According to DFT-LDA, SnPbO₃ in Amm2, #38 (under biaxial strain of -3.6% in the (001) plane, other dimensions fixed) has a m_e* of 0.31 m₀.
At the GGA-PBEsol level, ScIn₂AlO₆ in R3, #146 shows a m_e* of 0.30 m₀.
According to vdW-DF-cx, InGa3Se3S in P3m1 (+1% biaxial strain in the (0001) plane) has a m_e* of 0.09 m₀.
At the PW91 level, a 2D sheet of Sb₂SeTe₂ (+4.8% in-plane biaxial strain) (remark: doubtful: the gap is so narrow that the bands may be inverted) shows a m_e* of 0.09 m₀.
At the GGA-PBE level, ZrGeO₄ in P2/c, #13 (remark: doubtful) shows a m_e* of 1.41 m₀.
According to rev-vdW-DF2, W₂Mo₂Se₇Te in Pm, #6 (biaxial ε_∥ = -0.75%, (100) plane) (remark: doubtful) has a m_e* of 0.57 m₀.
At the GGA-PBEsol level, RbAg₂I₃ in Cmcm, #63 shows a m_e* of 0.25 m₀.
At the GGA-PBEsol level, tetragonal perovskite SrSnO₃ (uniaxially strained by +2.25% along [001], zero transverse strain) shows a m_e* of 0.29 m₀.
According to GGA-PBEsol, Sc₄InN₅ in Immm, #71 (under uniaxial strain of +1.2% in the [001] direction) has a m_e* of 0.30 m₀.
According to GGA-PBE, a 2D sheet of HfTiS₄ (remark: doubtful) has a m_e* of 0.42 m₀.
According to GGA-PBEsol, elpasolite Rb2KScF6 in Fm-3m has a m_e* of 0.52 m₀.
At the GGA-PBEsol level, AgAuO in Cmme, #67 (under uniaxial strain of +0.8% in the [100] direction) shows a m_e* of 0.43 m₀.